According to DFT-r2SCAN, chalcopyrite silver aluminum sulfide (I-42d) has a hole mass (in the ab plane) of 1.9 m_e and a hole mass (along c) of 3.5 m_e. At the DFT-r2SCAN level, monoclinic Bi4O3(BO3)2 (P2_1/c) shows an elastic constant (C11) of 127 GPa, an elastic constant (C12) of 59.8 GPa, an elastic constant (C13) of 48.7 GPa, an elastic constant (C22) of 94.7 GPa, an elastic constant (C23) of 52.1 GPa and an elastic constant (C33) of 145 GPa. At the DFT-r2SCAN level, hexagonal Mg2Rh12B7 (P-6) shows a reflectance (450 nm) of 51 %, a reflectance (550 nm) of 58 %, a reflectance (633 nm) of 60 % and a reflectance (650 nm) of 59 %. At the DFT-HSE06 level, monoclinic NpTaO4 (P2/c) shows a calculated band gap of 2.16 eV. According to r²SCAN+U shifted to the HSE06 gap, monoclinic Na2CoPt2O6 (C2/m) has a refractive index at 589 nm (perpendicular to the ab plane) of 2.05, a refractive index at 589 nm (along b) of 2.42 and a refractive index at 589 nm (along a) of 2.43. According to r²SCAN shifted to the HSE06 gap, monoclinic K2Cr3O10 (P2_1/c) has an onset of direct absorption at 1 per μm of 3.47 eV, a calculated onset above band gap of 0.02 eV, an onset of direct absorption at 10 per μm of 4.06 eV, a direct absorption at 589 nm of 0.00 per μm and an efficiency of an ideal solar cell 0.5 μm thick by direct absorption of 1.1 %. At the DFT-r2SCAN level, AuGe (Fddd) shows an interband ε2 (0.5 eV) of 124, an interband ε2 (0.75 eV) of 67, an interband ε2 (1 eV) of 45, an interband ε2 (1.25 eV) of 34, an interband ε2 (1.5 eV) of 28 and an interband ε2 (2 eV) of 21. At the DFT-r2SCAN level, orthorhombic CaMg3Ag (Cmmm) shows a states at the Fermi level of 0.46 per eV per atom. According to DFT-r2SCAN, Ta4MnSi3 (I4/mcm) (remark: metallic, and in good metals electrons carry most of the heat) has a bulk over shear modulus of 1.85, a longitudinal sound speed of 5.43 km/s, a transverse sound speed of 3.04 km/s, a mean sound speed of 3.39 km/s, a Debye temperature of 408 K and a minimum lattice thermal conductivity of 1.0 W/(m K). According to r²SCAN+U shifted to the HSE06 gap, tetragonal Ba3CrO5 (I4/mcm) has a refractive index at long wavelengths of 1.96, an electronic permittivity of 3.84, a refractive index at 589 nm of 2.01, a birefringence at long wavelengths of 0.030, a birefringence at 589 nm of 0.043 and a Abbe number of 26. According to DFT-r2SCAN, IrZn2 (I4/mmm) has an interband ε2 (3 eV) of 12 and an interband ε2 (5 eV) of 13. According to DFT-r2SCAN, tetragonal ZrCo3Al2 (P4/mmm) has a plasma frequency of 3.51 eV, a rms Fermi velocity of 4.06 ×10⁵ m/s, a resistivity times mean free path of 18.7 ×10⁻¹⁶ Ω m², a lowest plasma frequency of 3.30 eV, a highest plasma frequency of 3.88 eV and a resistivity times mean free path along best axis of 16.1 ×10⁻¹⁶ Ω m². According to r²SCAN+rVV10, monoclinic K2CeI4Br2 (C2/m) has a formation energy of -1.60 eV per atom. According to DFT-r2SCAN, rhombohedral Hf4C2Se (R-3m) has a mean Bader basin volume (Hf) of 15.3 Å³, a mean Bader basin volume (C) of 14.5 Å³ and a mean Bader basin volume (Se) of 22.9 Å³. At the r²SCAN+rVV10 level, triclinic C14H11ClF3N (P-1) shows a quadrupole coupling size (Cl) of 1.56 MHz and a highest NQR line (Cl) of 0.805 MHz. At the r²SCAN+rVV10 level, triclinic Hg3As2Br2 (P-1) shows a field gradient Vzz (As) of -12.4 ×10²¹ V/m², a field gradient's asymmetry (As) of 0.68, a quadrupole coupling size (As) of 93.1 MHz, a highest NQR line (As) of 50.0 MHz, a field gradient Vzz (Br) of 29.4 ×10²¹ V/m² and a field gradient's asymmetry (Br) of 0.09. According to r²SCAN+U, monoclinic CaLaFeMoO6 (Pc) has a quadrupole coupling size (La) of 51.0 MHz, a highest NQR line (La) of 10.4 MHz, a field gradient Vzz (Fe) of -2.75 ×10²¹ V/m², a field gradient's asymmetry (Fe) of 0.67, a field gradient Vzz (Mo) of -9.68 ×10²¹ V/m² and a field gradient's asymmetry (Mo) of 0.11. According to DFT-HSE06, monoclinic stannane (C2/c) has a calculated band gap of 5.84 eV. At the DFT-r2SCAN level, cubic Y7Al (Fm-3m) shows an absorption of a small sphere in water (400 to 700 nm) of 25 μm²/μm³ and an absorption of a small sphere in water (700 to 1350 nm) of 5.0 μm²/μm³. At the DFT-r2SCAN level, hexagonal Ca2AgAl3 (P6_3/mmc) shows a states at the Fermi level of 0.29 per eV per atom. At the r²SCAN+U+rVV10 shifted to the HSE06 gap level, orthorhombic LiIn2VCl5 (Cmc2_1) shows a refractive index at 589 nm (along a) of 2.38, a refractive index at 589 nm (along b) of 2.13 and a refractive index at 589 nm (along c) of 2.13. According to DFT-r2SCAN, orthorhombic Cu4AuGa2 (Immm) has a mean Bader charge (Cu) of -0.04 e, a mean Bader charge (Au) of -0.57 e and a mean Bader charge (Ga) of 0.36 e. At the DFT-r2SCAN level, tetragonal Y4Mg5 (I4/mmm) shows a width of hyperbolic range of 0.00 eV and a mean interband ε2 from 800 to 2500 nm of 45. At the DFT-r2SCAN level, La2IrCuAs2O2 (P-4m2) shows a calculated band gap with spin-orbit coupling of 0.00 eV.